Simulation summary

Q: What does WC give for Ga2Os (001) (Fddd, #70) (10.9 Å film) (remark: doubtful: it includes the strain energy of another functional's geometry)?
A: The surface formation energy is 2.00 J/m^2.

Task: estimate the vdW-DF-C09 result for Sr3YZn4 (110) (P4/mmm, #123) (5.3 Å film).
Answer: work function 1.61 eV

Q: What does HISS give for GaIr2Ti8 (100) (C2/m, #12) (11.3 Å film) (remark: doubtful: it includes the strain energy of another functional's geometry)?
A: The surface formation energy is 2.70 J/m^2.

Task: estimate the DFT (r2SCAN) result for Au2CaCuIn3Y2 (110) (Amm2, #38) (3.6 Å film).
Answer: mean nearest-neighbour (NN) spacing 2.728 Å, z_max − z_min of the slab's atomic positions 2.118 Å and shortest interatomic distance d_min 2.590 Å

Q: What does DFT (r2SCAN) give for TaAgPt3 (Cm)?
A: The calculated density is 18.28 g/cm^3, the mean nearest-neighbour (NN) spacing is 2.748 Å, the lattice parameter a is 8.938 Å, the lattice parameter b is 3.909 Å, the cell parameter along the c axis is 6.298 Å and the conventional unit-cell parameter β is 133.8 deg.

Q: What does PET-MAD-S 1.6 (machine-learned potential) give for C2N4Sn (Pn-3m, #224)?
A: The volume is 27.8 Å3/atom.

Q: What does hybrid DFT (HSE06) give for Br6SnZr (R-3, #148)?
A: The computed band gap is 2.57 eV.

Q: What does PET-OMat-S (machine-learned potential) give for Ag3Cu2 (P4/mmm, #123)?
A: The volume is 15.4 Å3/atom.

Q: What does v2-sregTM give for neutral Pt_Se (site 3 of 4) in Pt2Se8SnTi (C2/m, #12) (24-atom cell)?
A: The density of states N(E) averaged over approximately E_F ± 0.4 eV is 0.317 states/eV per atom.

Q: What does DFT-PBEsol give for Ga2In3P4Sb (11-20) (R3m, #160) (6.2 Å film)?
A: The ionization energy is 5.16 eV.

Q: What does DFT (LDA) give for Cr4N (110) (Fdd2, #43) (9.4 Å film)?
A: The computed band gap is 0.00 eV.

Task: estimate the DFT-PBEsol result for AsN5TaZr5 (P1, #1) (far pair) (remark: doubtful: the reference from which the result counts may be unsound).
Answer: E(pair) − E(isolated defects) -1.238 eV

Task: estimate the DFT (r2SCAN) result for Ti3Fe5RuGe3 (Imm2).
Answer: computed band gap 0.42 eV

Q: What does SCAN+rVV10 give for Au_Ni (11-fold site) in Ge4HfNi6 (P-6m2, #187) (1 in 18) (remark: doubtful: it includes the strain energy of another functional's geometry)?
A: The substitution energy E_sub is 1.12 eV.

Task: estimate the SevenNet-l3i5 (machine-learned potential) result for F_O in pyrite-type IrO2 (1 in 16).
Answer: substitution energy E_sub -0.30 eV

Task: estimate the r2SCAN+SOC result for Zr_Ta in CoTa2 (I4/mcm, #140) (1 in 16).
Answer: substitution energy E_sub 0.37 eV

Q: What does DFT (r2SCAN) give for neutral V_Ni in MgNNiRh2 (P4/mmm, #123) (30-atom cell)?
A: The average displacement of first-nearest-neighbor atoms away from the defect site is 0.011 Å and the largest displacement of a host atom is 0.035 Å.

Q: What does PET-OMAD-S (machine-learned potential) give for LaAg5Zn7 (C2) (remark: without LO-TO splitting)?
A: The ω_max(Γ) is 243 cm-1.

Q: What does hybrid DFT (HSE06) give for neutral Mg_As in As6Mg4Rh7 (Im-3m, #229) (34-atom cell, from the pure elements) (remark: doubtful: it includes the strain energy of another functional's geometry)?
A: The defect formation enthalpy ΔH_f is 0.50 eV.

Q: What does optPBE-vdW give for AsMgPSn (010) (Cc, #9) (12.7 Å film)?
A: The ionization energy is 5.51 eV.

Q: What does DFT (r2SCAN) give for GaIn2PSb2 (100) (I-4m2, #119) (6.6 Å film)?
A: The conduction band minimum below the vacuum level is 4.48 eV.

Q: What does DFT (r2SCAN) give for the (101) surface of V8Au (I4/mmm) (8.7 Å film)?
A: The surface formation energy is 2.70 J/m^2.

Task: estimate the DFT-PBEsol result for Ge2HfNi3 (P6_3/mmc, #194).
Answer: elastic constant C33 266.9 GPa, elastic constant C44 65.58 GPa, Poisson's ratio ν_H in the Hill approximation 0.330, aggregate compressional wave velocity V_P 5.155 km s⁻¹, v_t (polycrystal) 2.596 km s⁻¹ and Debye temperature (elastic) 367.0 K

Q: What does rev-vdW-DF2 give for hexagonal PdTe (remark: doubtful)?
A: The density of states N(E) averaged over approximately E_F ± 0.4 eV is 0.455 states/eV per atom.

Q: What does EAM (force field) give for Ag5Pd4 (001) (I4/mmm, #139) (6.0 Å film)?
A: The surface formation energy is 1.22 J/m^2.

Task: estimate the hybrid DFT (HSE06) result for neutral V_Mg (site 1 of 2) in CdMg4O6Zn (C2/m, #12) (24-atom cell, from the pure elements) (remark: doubtful: it includes the strain energy of another functional's geometry).
Answer: defect formation enthalpy ΔH_f 8.90 eV

Task: estimate the hybrid DFT (HSE06) result for Ge_Pb (site 4 of 4) in Pb4S3Se2Sn (Imm2, #44) (1 in 12) (remark: doubtful: the cells may differ in a second way, such as a distortion that only some of them made, so their differences needn't come from the stated change).
Answer: computed largest eigenvalue gap in the neighborhood of the Fermi level 0.641 eV and computed HOMO-LUMO energy gap ΔE_HL 0.641 eV

Task: estimate the DFT (r2SCAN) result for Ag4Al2La (100) (I4/mmm, #139) (7.0 Å film).
Answer: surface formation energy 1.10 J/m^2

Q: What does DFT (r2SCAN) give for P_O (site 1 of 2) in paramelaconite (Cu4O3) (1 in 12)?
A: The density of states N(E) averaged over approximately E_F ± 0.4 eV is 0.241 states/eV per atom, the electron spin polarization in an energy window around E_F is -28.70 %, the net μ_spin per cell is 3.008 μ_B and the largest on-site spin moment is 0.554 μ_B.

Q: What does DFT-PBEsol give for Zn substituting for Ga in TiPt2Ga (Pmmn) (1 in 8)?
A: The density of states N(E) averaged over approximately E_F ± 0.4 eV is 0.565 states/eV per atom.

Task: estimate the hybrid DFT (HSE06) result for Se6SnSr5 (010) (C2/m, #12) (6.5 Å film).
Answer: conduction band minimum below the vacuum level 2.13 eV

Q: What does DFT (r2SCAN) give for MoTa3W3 (11-20) (R3m, #160) (6.8 Å film)?
A: The work function is 4.80 eV.